DFT results

| Formula | Symmetry | Functional | Remark | Formation energy [eV per atom] |
|---|---|---|---|---|
| B2CCdGe | Pmn21 | PBE | doubtful: it includes the strain energy of another functional's geometry | 0.55 |
| Ba2O6TiZr | P4/mmm | PBEsol | - | -3.29 |
| B82 InNi2 | - | PBEsol | - | -0.05 |
| N2NbZr | R-3m | rSCAN | doubtful: it includes the strain energy of another functional's geometry | -1.57 |
| N3NbTa2 | P-6 | PBEsol | - | -1.37 |
| Ba4Sb3 | I-43d | LDA | doubtful: it includes the strain energy of another functional's geometry | -1.06 |
| Ni2O7Pr2Sr | Cmcm | PBE+U | - | -2.54 |
| Al2NbSbO8 | Cm | PBEsol | - | -2.46 |